Computed values

HSE06 predicts that BaGaAlO₄ (#5) has a theoretical bandgap energy of 5.4 eV.
r2SCAN+rVV10 predicts that the (011) surface of Zr₃O₃N₂ (#63) has a surface energy σ of 1.5 J/m².